Calculated properties

We ran r²SCAN on YIr2Ge2 (space group P4/nmm, tetragonal) and found that its stiffness coefficient c11 is 236 GPa, its stiffness coefficient c12 is 141 GPa, its stiffness coefficient c13 is 143 GPa, its stiffness coefficient c33 is 258 GPa, its stiffness coefficient c44 is 54.7 GPa and its stiffness coefficient c66 is 54.5 GPa.
We ran r²SCAN on Mg2Ni3IrSi4 (space group P-4m2, tetragonal) and found that its stiffness coefficient c11 is 211 GPa, its stiffness coefficient c12 is 110 GPa, its stiffness coefficient c13 is 117 GPa, its stiffness coefficient c33 is 251 GPa, its stiffness coefficient c44 is 51.2 GPa and its stiffness coefficient c66 is 78.8 GPa.